DFT results

the gas-phase reaction HfCp2(NMe2)2 → HfCp2(NMe2) + NMe2 by ωB97M-V//PBE0-D3(BJ) (remark: not checked against measurements) → bond-breaking enthalpy at 298 K 311.3 kJ mol⁻¹, G(products) − G(reactants) at 298 K and 1 bar 251 kJ mol⁻¹, G(products) − G(reactants) at 500 K and 1 bar 211 kJ mol⁻¹, G(products) − G(reactants) at 700 K and 1 bar 172 kJ mol⁻¹